First-principles data

1. PrOBr (space group P4/nmm): PBE density 5.30 g/cm³, energy above competing phases -110 meV/atom